Q: What does HSE06 give for $\mathrm{Ni_{Al}}$ in tetragonal ordered Ga$_{0.5}$Al$_{0.5}$Sb (P$\bar{4}$m2) (an ordered alloy) (remark: spin-orbit coupling matters here, and is left out; may be too deep; less sure for a partly filled d or f shell; a charge may not be stable; this method missed its lab check)?
A: The charge-state transition level (−2/−1) referenced to the VBM is 0.85 eV and the charge-state transition level (−2/−1) under the CBM is 0.24 eV.

Task: estimate the r²SCAN+rVV10 on r²SCAN geometries result for an extra Rh atom in phosphosilicate glass with one P to eight Si (mean over cells' lowest sites) (remark: not checked against measurements; the glass is a bond-switching model).
Answer: charge-state transition level (+1/+2) referenced to the VBM 0.85 eV, charge-state transition level (0/+1) referenced to the VBM 2.99 eV and charge-state transition level (−1/0) referenced to the VBM 3.91 eV

Q: What does HSE06 give for a single Sc atom adsorbed on a suspended 2H-MoSe$_2$ monolayer (remark: the same atoms are lower as another defect; such values missed their lab check)?
A: The charge-state transition level (0/+1) referenced to the VBM is 1.30 eV, the charge-state transition level (0/+1) under the CBM is 0.67 eV and the vacuum-referenced (+1/0) charge transition level is -4.42 eV.

Q: What does r²SCAN+rVV10 on r²SCAN geometries give for an extra W atom in hydrogenated amorphous silicon carbonitride (SiCN:H) with 21% H (mean over cells' lowest sites) (remark: not checked against measurements; the glass is a bond-switching model; the guest binds to a flaw of the glass in some cells)?
A: The charge-state transition level (+2/+3) referenced to the VBM is 0.11 eV, the charge-state transition level (+1/+2) referenced to the VBM is 0.30 eV and the charge-state transition level (0/+1) referenced to the VBM is 0.80 eV.